- gallium nitride, defect pair of interstitial H and an In-on-Ga substitution, charge +1, atom: In with 4 N at 2.08 to 2.23 Å, part of the defect: PBEsol ΔSCF on r2SCAN geometries (remark: such values missed their lab check, which had only other elements) core-level In 3d binding-energy shift (relative to In on Ga's site at charge 0) 0.96 eV
- ordered Mg$_{0.125}$Zn$_{0.875}$Se (No. 216), Cd-on-Zn substitution, ordered compound, not a random alloy, Wyckoff site 4b, 4 × Se at d$_{avg}$ = 2.47 Å: hybrid DFT (HSE06) only stable charge 0.00 e
- amorphous indium gallium zinc oxide with an atomic ratio of In:Ga:Zn = 3:1:2, Zn atom (bonded to 4 O; 2.51 Å from the defect) at interstitial H (charge +1; as a hydroxyl; nearest metals Zn at 2.5 Å, In at 2.5 Å, In at 2.8 Å, In at 2.9 Å and Ga at 2.9 Å): DFT (r2SCAN) (remark: such values missed their lab check; a learned potential made the glass) quadrupole coupling C_Q of ⁶⁷Zn 31.3 MHz, field-gradient asymmetry η 0.38
- zinc-blende InP (F-43m), W on In's site, net spin 2 μB at charge +1 and 1 μB at charge 0: DD-r2SCAN (remark: such values missed their lab check) relaxation energy (charge +1, from the geometry of charge 0) 0.09 eV, Huang Rhys factor (charge +1, from the geometry of charge 0) 4.4, effective phonon energy (charge +1, along the +1/0 configuration coordinate) 17 meV, relaxation energy (charge 0, from the geometry of charge +1) 0.09 eV, Huang Rhys factor (charge 0, from the geometry of charge +1) 4.4, effective phonon energy (charge 0, along the +1/0 configuration coordinate) 17 meV
- step Al(CH$_{3}$)$_{3}$* + CuI* → Al(CH$_{3}$)$_{3}$I* + Cu* on the η2-CuAl(001) surface terminated by Al/Cu (setting b < c < a): r2SCAN+rVV10//rev-vdW-DF2 (remark: this method puts whole depositions too far uphill) reaction energy (each species adsorbed separately) 1.03 eV
- Pt (Fm-3m), Re on Pt's site next to a vacancy of Pt, in the lowest form on its migration path: RPBE (remark: the same calculation in PBEsol missed its lab check) relaxation volume -8.3 Å³
- Re + Ir system (two neutral atoms in free space), lowest-energy state found, classical scattering from the repulsive branch, Ir incident on Re at rest, as a function of laboratory energy: scalar-relativistic r2SCAN (remark: not checked against measurements) nuclear stopping cross section (at 203 eV) 524 eV Å², nuclear stopping cross section (at 610 eV) 1090 eV Å², nuclear stopping cross section (at 2032 eV) 2220 eV Å², nuclear stopping cross section (at 6097 eV) 3950 eV Å²
- amorphous InZnO_x (In/Zn = 2/1), O atom (bonded to 4 In; 3.77 Å from the defect) at an O vacancy holding one H (charge +1; as H on metal; the missing O was bonded to 1 In and 2 Zn; nearest metals Zn at 1.9 Å, In at 1.9 Å, Zn at 2.4 Å, In at 3.4 Å and In at 3.5 Å): DFT (r2SCAN) (remark: not checked against measurements; a learned potential made the glass; without the cell's charged background, about 0.2 eV higher per unit of positive charge; with the core hole its sign may differ) initial-state O 1s binding-energy shift (relative to its element's mean in the defect-free film) 0.41 eV, initial-state O 1s binding-energy shift (relative to the same atom without the defect) -0.16 eV
- aqueous cleavage of the Ge-O bond of Ge(GeH3)3-OGeH3 (a cluster model of germanium's native oxide) by F⁻, associative attack at 1 molar etchant, with 3 more water molecules included explicitly: ωB97M-V/C-PCM//B3LYP-D4 (remark: this method missed its lab check; the change with temperature is unreliable; rough, as its top isn't a saddle) log10 of the Eyring rate per bond in s⁻¹ (80 °C, 1 mol/L of etchant) -1.3
- calcium fluoride (No. 225), interstitial Pt, dopant-favourable growth limit, μ_Pt − μ_Pt(elemental) = 0 eV: r2SCAN with HSE06 band edges (remark: a lower state may be missing; the guest may have taken a host atom's site; an unsure finite-size correction; not checked against measurements) formation energy with Fermi level at valence band top (charge +4) -5.75 eV, formation energy with Fermi level at valence band top (charge +3) -3.94 eV
- h-boron nitride, defect pair of a N vacancy and a Si-on-B substitution, at the measured lattice, charge -1, spin 1/2, about C2 symmetry, nucleus: B with 3 N at 1.40 to 1.44 Å, 4.13 Å from the atom with the most spin, mean of 2 alike: r2SCAN on HSE06 geometries quadrupole coupling eQVzz/h of ¹¹B 3.81 MHz, net spin on the atom (in its Voronoi cell) 0.007 electrons
- clean InAs(110) slab, band of the rock of CH3 bonded to Si (mixed with the antisymmetric Si-C stretch of CH3 bonded to Si; the 3rd highest in wavenumber of 3 such; 2 modes per cell) at the reacting site after the step SiMe3(NMe2) → SiMe3* + NMe2*, simulation cell of 1.6 nm²: rev-vdW-DF2 (remark: the product may have lower forms) harmonic wavenumber (intensity-weighted mean) 683 cm-1
- hydroxylated α-Al$_{2}$O$_{3}$(0001) surface with 15.3 bridging OH groups per nm², band of the rock of CH3 bonded to Si (mixed with the antisymmetric Si-C stretch of CH3 bonded to Si; the 3rd highest in wavenumber of 3 such; one mode per cell) at the reacting site before the step O-SiMe3* + ZnEt2 → O-ZnEt* + SiMe3Et (earlier: SiMe3(NMe2) binds at O-H and loses NMe2 as HNMe2), simulation cell of 1.4 nm²: rev-vdW-DF2 (remark: such values missed their lab check in r2SCAN+rVV10) harmonic wavenumber 654 cm-1
- zinc oxide (No. 186), B4 structure, tensile axis ∥ [10-11], uniaxial stress state: DFT (r2SCAN) (remark: this method missed its lab check) ideal tensile strength (first peak of the true stress) 22.6 GPa, ratio of the ideal strength to the Young's modulus 0.205
- amorphous InGaO_x (In/Ga = 2/1), O atom (bonded to 2 In and 1 Ga; 3.27 Å from the defect) (the higher in coupling of 2 such) at an O vacancy holding one H (charge -1; as H on metal; the missing O was bonded to 1 In and 2 Ga; nearest metals In at 1.7 Å, Ga at 1.9 Å, Ga at 2.4 Å, In at 3.2 Å and Ga at 3.4 Å): HSE06 on r2SCAN geometries (remark: such values missed their lab check; a learned potential made the glass; it may ionize in a larger cell; metals trap two of the electrons, and in HSE06 such forms are almost never as stable as charge +1) quadrupole coupling C_Q of ¹⁷O 5.50 MHz
- reactant complex of the gas-phase abstraction Ru(cod)(CO)3 + O → Ru(cyclo[CH2CH2CHCHCH2CHCHCH])(CO)3 + OH, triplet; cod: 1,5-cyclooctadiene: ωB97X-D3(BJ) C-H distance (bond that the reaction breaks) 1.10 Å, C-H Mayer bond order (bond that the reaction breaks) 0.92, O-H distance (bond that the reaction forms) 2.23 Å, O-H Mayer bond order (bond that the reaction forms) 0.00